Q: What does rev-vdW-DF2 give for NH3 adsorbed on Mo(321) precovered with 1.8 acac per nm² (1.67 nm² cell, acac: acetylacetonate) (remark: this method missed its lab check on clean surfaces; the layer has a lower arrangement that the search missed; the clean surface's cell may differ in width)?
A: The ΔE_ads relative to the clean surface (positive = weaker adsorption) is 0.02 eV.